reaction Ru(Me-amd)(CO)2* → Ru(CO)2* + Me-amd* on Ru(0001), Me-amd: N,N'-dimethylacetamidinate
functional: RPBE//rev-vdW-DF2
remark: this method puts whole depositions too far uphill
energy change of the surface reaction, each species adsorbed on its own: -0.07 eV